First-principles data

Calculations on As₁₄Au₂Te₁₉ in P1, #1 (mid pair) with PET-OMat-S (machine-learned potential) (remark: doubtful: it includes the strain energy of another functional's geometry) yield a pair interaction energy (negative = attractive) of -0.567 eV.

With DFT-r2SCAN, we obtain for FeW7B4 in Imma (middle pair) (remark: doubtful: the cell, or its vacuum, may be too small for this result) a pair interaction energy (negative = attractive) of 0.117 eV.